Compound	System	Theory	Remark	Result
benzene adsorbed on Si(111), with one H on each top Si atom	not dissociated, surface concentration 0.87E14 cm-2	r2SCAN+rVV10	-	adsorption-induced deformation energy of the surface 0.00 eV; adsorbate preparation energy 0.00 eV; adsorbate-surface interaction energy relative to the deformed fragments -0.31 eV; change in nonlocal dispersion energy on adsorption -0.23 eV
GaMe3 adsorbed on Ge(111), with one Cl on each top Ge atom	not dissociated, surface concentration 0.80E14 cm-2	r2SCAN+rVV10	-	adsorption-induced deformation energy of the surface 0.00 eV; adsorbate preparation energy 0.00 eV; adsorbate-surface interaction energy relative to the deformed fragments -0.37 eV; change in nonlocal dispersion energy on adsorption -0.24 eV
Hf(NMe2)4 adsorbed on graphite(0001)	not dissociated, surface concentration 0.77E14 cm-2	r2SCAN+rVV10	-	adsorption-induced deformation energy of the surface 0.00 eV; adsorbate preparation energy 0.09 eV; adsorbate-surface interaction energy relative to the deformed fragments -0.86 eV; change in nonlocal dispersion energy on adsorption -0.65 eV
MoCl5 adsorbed on GaN(0001), with NH2 on three in four of the top Ga atoms and NH3 on the rest	coverage 0.95 per nm², intact	r2SCAN+rVV10	the gap nearly closes, so it's sensitive to the cell and method; the slab has an unscreened polarization field	adsorption-induced deformation energy of the surface 0.02 eV; adsorbate preparation energy 0.08 eV; adsorbate-surface interaction energy relative to the deformed fragments -0.75 eV; change in nonlocal dispersion energy on adsorption -0.41 eV; zero-point energy change upon adsorption (ΔZPE) 0.01 eV; harmonic wavenumber of the highest-frequency adsorbate mode 458 cm⁻¹